Calculated properties

YPdGa<sub>2</sub>Al<sub>4</sub> (P4/mmm, #123) | DFT-LDA | density of states within about 0.2 eV of the Fermi energy 0.187 states/eV per atom
YZnPO (P4/nmm) | DFT-LDA | calculated band gap 1.13 eV
Ca2PdCuN2 (Pmmm) | r²SCAN | crystal density 4.848 g/cm³ | nearest-neighbor distance averaged over all atoms 2.086 Å | unit-cell edge length a 3.664 Å | unit-cell edge length b 3.814 Å | c 6.817 Å | average distance from the Pd site to its 2 nearest neighbors 1.907 Å
Ta<sub>3</sub>AlC<sub>2</sub> (P6<sub>3</sub>/mmc, #194) | N12 | density of states within about 0.4 eV of the Fermi energy 0.199 states/eV per atom
CdIn<sub>2</sub>GeN<sub>4</sub> (I-42m, #121), same cell size and shape as ZnIn<sub>2</sub>GeN<sub>4</sub> | r²SCAN | nearest-neighbor distance averaged over all atoms 1.950 Å | average distance from the Cd site to its 4 nearest neighbors 2.206 Å
ThTeF<sub>2</sub> (Pmmn, #59), -2.4% [001] uniaxial strain, lateral dimensions fixed | PET-OMat-S (machine-learned potential) | strain energy per atom 4.333 meV per atom | stress along the uniaxial loading direction (positive for tension) -2.997 GPa
ordered CuIn<sub>0.5</sub>Ga<sub>0.5</sub>O<sub>2</sub> (Pnnm, #58) | r²SCAN | electron band mass 0.49 m_e
HfZrSnSe<sub>6</sub> (P312, #149) | PET-OMat-S+D3(BJ) (machine-learned potential) | average volume per atom 25.0 Å3/atom
Rb3NaI4 (Cmmm) | TASK | calculated direct band gap 6.753 eV
In<sub>5</sub>AlP<sub>4</sub>Sb<sub>2</sub> (P3m1, #156), +1.5% [1-100] uniaxial strain, lateral dimensions fixed | GAM (remark: without LO-TO splitting) | highest-frequency Γ mode without LO–TO splitting 410 cm⁻¹
Ga2AlPAs2 (P3m1), +1.5% biaxial strain in the (0001) plane, other dimensions held | mBJ | calculated band gap 1.82 eV
ZrIrP (F-43m, #216) | DD-RSH-CAM | calculated direct band gap 1.358 eV
LaAuTe (P4/nmm, #129) | PET-OMat-S (machine-learned potential) | average volume per atom 29.4 Å3/atom
SnCuGe (F-43m, #216) | r²SCAN | enthalpy of formation 0.17 eV/atom
LaPbS2Cl (P21/m) | DFT-LDA (remark: doubtful: it includes the strain energy of another functional's geometry) | enthalpy of formation -1.61 eV/atom
NbAg<sub>4</sub> (I4/m, #87) | HSE | calculated band gap 0.00 eV